Simulation summary

Calculations on an O atom (bonded to 2 Ga and 1 Zn at 1.83 to 1.99 Å) (the lower in coupling of 2 such) in low-density a-InGaZnO4 (ρ = 4.75 g/cm³) (undefected host, quenched structure no. 1) with r2SCAN with semicore states (remark: such values missed their lab check; a learned potential made the glass) yield a ¹⁷O quadrupolar coupling constant C_Q of 4.77 MHz. Calculations on the etch step (*O)2SiF2 + Cl2(g) → (*O)SiClF2 + *OCl (Cl2 breaking the Si-O back bond; once the site has reacted with 1 HF) on amorphous SiO2 with 4.1 OH per nm² (at the Si that starts bonded to F at 1.57, F at 1.58, O at 1.61 and O at 1.61 Å, whose 1.61 Å bond breaks, 1.45 nm² cell) with transition-state theory on HSE06-D3(BJ)//r2SCAN+rVV10 (remark: r2SCAN+rVV10 missed its lab check on barriers; a lower path may exist; one patch of a glass that a learned potential made; one site of one small amorphous model; the surface is metastable, as it has a lower form) yield a log10(r/s⁻¹) for barrier crossing per vacant site from the gas at 1 Torr and 25 °C of -45.7, a log10(r/s⁻¹) for barrier crossing per vacant site from the gas at 1 Torr and 250 °C of -25.2, a log10(r/s⁻¹) for barrier crossing per vacant site from the gas at 1 Torr and 600 °C of -14.2, a common logarithm of the rate coefficient in s⁻¹ for crossing the barrier from the adsorbed state at 25 °C of -41.5, a common logarithm of the rate coefficient in s⁻¹ for crossing the barrier from the adsorbed state at 250 °C of -18.7 and a common logarithm of the rate coefficient in s⁻¹ for crossing the barrier from the adsorbed state at 600 °C of -6.6.